As3Li5Sn (C2/c) by r2SCAN → total solar absorptance of an opaque surface 70 %, VLT (10 nm film) 55 %, width of the hyperbolic region 0.00 eV, mean interband ε″ (800–2500 nm) 8.0
AsH9N2O4 (P21/c) by r2SCAN+rVV10 → hole effective mass along the b axis 18 m0, effective mass of holes at 10° to the c-axis 20 m0, m* of holes at 10° from the normal to (100) 28 m0
Ni5Sb5Ta3 (C2) by r2SCAN → VB1–VB2 splitting 0.19 eV
Au2CaSi2 (I4/mmm) by r2SCAN → R(450 nm) 51 %, R(550 nm) 41 %, R(633 nm) 41 %, R(650 nm) 42 %
Pt2ScZn3 (P6/mmm) by r2SCAN → bulk resistivity times mean free path along the axis where the product is largest 12.5 ×10⁻¹⁶ Ω m²
Ir3Nb3Rh2 (Pmmm) by r2SCAN → bulk modulus B 278 GPa
AsCd4ITe2 (I-42m) by r2SCAN+rVV10 → conduction-band effective mass parallel to the ab plane 0.10 m0, electron effective mass along the c axis 0.11 m0
AlNb2Zr (Cmcm) by r2SCAN → unscreened plasma energy of the conduction electrons 4.50 eV, minimum unscreened plasma energy over polarizations 2.98 eV, lowest volume plasmon energy Ep 18.36 eV, plasmonic quality factor −ε1/ε2 at 633 nm 0.21, total solar absorptance of an opaque surface 37 %, VLT (10 nm film) 24 %
C28H36N2O4S2 (P-1) by r2SCAN+rVV10 → electron DOS mass mde 3.4 m0, effective density of states in the conduction band at 300 K 1.5e+20 cm^-3, energy of the next conduction band above the lowest one 0.66 eV, hole effective mass 4.2 m0, effective hole mass for density of states calculations 3.9 m0, 300 K effective density of valence-band states NV 1.9e+20 cm^-3
AsCu2O7P (Cm) by r2SCAN+U → net spin moment 0.00 Bohr magnetons per atom
TiTaCo2 (Fm-3m) by r2SCAN → average Bader volume per Ti atom 9.7 Å3, average Bader volume per Ta atom 15.4 Å3, average Bader volume per Co atom 15.2 Å3
CuGeY2 (Amm2) by r2SCAN → number of electrons in occupied 4d states per Y atom 2.0, mean energy of the filled yttrium 4d states measured from the Fermi level -1.95 eV, number of electrons in occupied 3d states per Cu atom 9.7, mean energy of the filled copper 3d states measured from the Fermi level -3.29 eV, number of electrons in occupied 4s states per Ge atom 1.4, mean energy of the filled germanium 4s states measured from the Fermi level -8.64 eV